[optB88-vdW//rev-vdW-DF2] elementary step cyclo[CH(CH2CH3)CH2CH2CH2CH2CH2]* → cyclo[C(CH2CH3)CH2CH2CH2CH2CH2]* + H* on the Ru(10-11) surface (remark: the same calculation in rev-vdW-DF2 missed its lab check): E_a from the adsorbed reactant = 0.97 eV, apparent activation energy relative to the gas-phase reactant = -0.15 eV
[optB88-vdW//rev-vdW-DF2] the reaction MoO2Br2* → MoOBr2* + O* on Mo(110) precovered with 14.3 Zn per nm², 1.12 nm² cell (remark: the same calculation in rev-vdW-DF2 missed its lab check on clean surfaces' barriers; DFT didn't follow the whole path): E_a from the adsorbed reactant = 1.16 eV, apparent activation energy relative to the gas-phase reactant = -0.29 eV, change in apparent activation energy relative to the clean surface, both measured from the gas phase = 4.74 eV